{"compound": "C₄H₈CuO₆", "space_group": "P1̄, triclinic", "method": "r2SCAN+rVV10", "mean spins with what they induce (Cu) [μB]": 1}
{"compound": "SrPd₂Al", "space_group": "R3̄m, rhombohedral", "method": "r2SCAN", "absorption of a small sphere in water (400 to 700 nm) [μm²/μm³]": 32, "absorption of a small sphere in water (700 to 1350 nm) [μm²/μm³]": 4.8}
{"compound": "MgAl", "space_group": "P4/mmm, tetragonal", "method": "r2SCAN", "reflectance (450 nm) [%]": 86, "reflectance (550 nm) [%]": 85, "reflectance (633 nm) [%]": 82, "reflectance (650 nm) [%]": 80}
{"compound": "Sc₃Co₂NiSn₃", "space_group": "P6̄2m, hexagonal", "method": "r2SCAN", "electrons per atom (filled shells, Sn 5s)": 1.4, "band centre from the Fermi level (filled shells, Sn 5s) [eV]": -8.01, "electrons per atom (filled shells, Sn 5p)": 3.1, "band centre from the Fermi level (filled shells, Sn 5p) [eV]": -3.16}